{"compound": "tetragonal molybdenum monoboride", "method": "DFT (LDA)", "electronic density of states near the Fermi level (within about 0.2 eV) [states/eV per atom]": 0.320}
{"compound": "hexagonal AuBa4Pt2Zn", "space_group": "P-6m2", "system": "+0.8% biaxial strain in the (11-20) plane", "method": "DFT-r2SCAN", "electronic density of states near the Fermi level (within about 0.2 eV) [states/eV per atom]": 0.684, "E_strain [meV per atom]": 0.317, "mean in-plane stress σ∥ (positive = tensile) [GPa]": 0.188}
{"compound": "orthorhombic CoTa3", "space_group": "Cmcm", "method": "DFT-PBEsol", "electronic density of states near the Fermi level (within about 0.2 eV) [states/eV per atom]": 1.055, "G_Hill [GPa]": 54.42, "isotropic Young's modulus in the Voigt–Reuss–Hill (VRH) scheme [GPa]": 150.3, "isotropic Poisson ratio (VRH)": 0.381, "longitudinal sound velocity vl (polycrystalline) [km s⁻¹]": 4.229, "transverse sound velocity vt of the polycrystalline aggregate [km s⁻¹]": 1.853}
{"compound": "monoclinic Al5Rh2Ta", "space_group": "Cm", "method": "DFT-HSE06", "electronic density of states near the Fermi level (within about 0.2 eV) [states/eV per atom]": 0.237}
{"compound": "tetragonal P2SiSn", "space_group": "I-42d", "method": "MS1", "electronic density of states near the Fermi level (within about 0.2 eV) [states/eV per atom]": 0.084}
{"compound": "tetragonal AgTl5", "space_group": "P4/mmm", "method": "WC", "electronic density of states near the Fermi level (within about 0.2 eV) [states/eV per atom]": 0.497}
{"compound": "HfMoPtS6", "space_group": "P3m1", "method": "DFT (LDA)", "electronic density of states near the Fermi level (within about 0.2 eV) [states/eV per atom]": 0.207}
{"compound": "TiP-type AsHf", "system": "+3% biaxial strain in the (0001) plane, other dimensions held", "method": "DFT-PBEsol", "electronic density of states near the Fermi level (within about 0.2 eV) [states/eV per atom]": 0.314, "E_strain [meV per atom]": 28.90, "mean in-plane stress σ∥ (positive = tensile) [GPa]": 7.617}
{"compound": "cubic Cd3OSn", "space_group": "Pm-3m", "system": "on the lattice of Ca3SnO", "method": "DFT-r2SCAN", "electronic density of states near the Fermi level (within about 0.2 eV) [states/eV per atom]": 0.400, "C11 [GPa]": 39.66, "C12 [GPa]": 44.02, "C44 [GPa]": -8.47}
{"compound": "rhombohedral Al2Ga2N3P", "space_group": "R3m", "system": "-0.5% biaxial strain in the (0001) plane", "method": "DFT-PBEsol", "electronic density of states near the Fermi level (within about 0.2 eV) [states/eV per atom]": 0.127, "E_strain [meV per atom]": 0.493, "mean in-plane stress σ∥ (positive = tensile) [GPa]": -1.095}
{"compound": "hexagonal SnTe2 (tin ditelluride)", "space_group": "P63mc", "method": "HSE06+D3(BJ)", "remark": "doubtful", "electronic density of states near the Fermi level (within about 0.2 eV) [states/eV per atom]": 0.211}
{"compound": "TiNbMo5", "space_group": "Fmm2", "method": "DFT-HSE06", "electronic density of states near the Fermi level (within about 0.2 eV) [states/eV per atom]": 0.615}
{"compound": "orthorhombic Ge4HfTi3", "space_group": "Pmmm", "method": "DFT (LDA)", "electronic density of states near the Fermi level (within about 0.2 eV) [states/eV per atom]": 0.547}
{"compound": "tetragonal Au6BiNi", "space_group": "P4/mmm", "method": "AM05", "electronic density of states near the Fermi level (within about 0.2 eV) [states/eV per atom]": 0.393}
{"compound": "PuSb", "space_group": "Fm-3m", "observed": "ordered moment 0.63 μB (for Pu)", "method": "DFT-HSE06", "electronic density of states near the Fermi level (within about 0.2 eV) [states/eV per atom]": 1.391, "degree of spin polarisation around EF [%]": 88.39, "maximum local spin moment [μB]": 5.007}
{"compound": "NbPd2", "space_group": "Immm", "system": "-1.2% biaxial strain in the (001) plane", "method": "DFT (LDA)", "electronic density of states near the Fermi level (within about 0.2 eV) [states/eV per atom]": 0.619, "⟨vF⟩ [10⁵ m/s]": 5.520}
{"compound": "tetragonal Ni4SbSn", "space_group": "P4mm", "system": "+4.5% shear strain between [001] and [110]", "method": "DFT (LDA)", "electronic density of states near the Fermi level (within about 0.2 eV) [states/eV per atom]": 0.701}
{"compound": "Ni3Sn-type InTi3", "method": "MS1", "electronic density of states near the Fermi level (within about 0.2 eV) [states/eV per atom]": 0.902}
{"compound": "tetragonal Cd2SSn2Te3", "space_group": "P4/mmm", "method": "WC", "electronic density of states near the Fermi level (within about 0.2 eV) [states/eV per atom]": 0.206}
{"compound": "monoclinic I2PdTe", "space_group": "P21/m", "system": "+2.25% shear strain between [100] and [010]", "method": "TPSS", "remark": "doubtful: this method may have relaxed the cell to another structure than the given one", "electronic density of states near the Fermi level (within about 0.2 eV) [states/eV per atom]": 0.088}
{"compound": "1T-niobium disulphide", "space_group": "P-3m1", "system": "at 0.5 GPa", "method": "DFT (LDA)", "electronic density of states near the Fermi level (within about 0.2 eV) [states/eV per atom]": 0.514, "⟨vF⟩ [10⁵ m/s]": 5.120}
{"compound": "B2 cobalt aluminide", "space_group": "Pm-3m", "observed": "Young's modulus 294 GPa (B2)", "method": "DFT-HSE06", "electronic density of states near the Fermi level (within about 0.2 eV) [states/eV per atom]": 0.200, "⟨vF⟩ [10⁵ m/s]": 3.567, "G_Hill [GPa]": 151.6, "isotropic Young's modulus in the Voigt–Reuss–Hill (VRH) scheme [GPa]": 364.7, "C11 [GPa]": 381.6, "C12 [GPa]": 116.4}
{"compound": "orthorhombic OS3W6", "space_group": "Amm2", "method": "mBEEF", "electronic density of states near the Fermi level (within about 0.2 eV) [states/eV per atom]": 0.717}
{"compound": "monoclinic Fe9Ge", "space_group": "C2/m", "system": "+2.4% uniaxial strain along [001]", "method": "MS0", "electronic density of states near the Fermi level (within about 0.2 eV) [states/eV per atom]": 0.615, "degree of spin polarisation around EF [%]": 9.10, "maximum local spin moment [μB]": 2.413}